## gas-phase reaction CH3C(CH2)NH2 → CH2C(CH2)NH2 + H
CCSD(T)//PBE0-D3(BJ) results
remark: not checked against measurements; the program warned about an electronic state
reaction enthalpy at 298 K: 386.7 kJ/mol

## wurtzite GaN with Sc on 16.7% of the cation sites, (0001) film at -3% biaxial strain, one quasi-random Ga40Sc8N48 cell, single domain
r2SCAN+rVV10 results
clamped-ion piezoelectric constant e33: -1.04 C/m²
internal-strain part of the piezoelectric constant e33: 1.61 C/m²
clamped-ion elastic constant C33: 456 GPa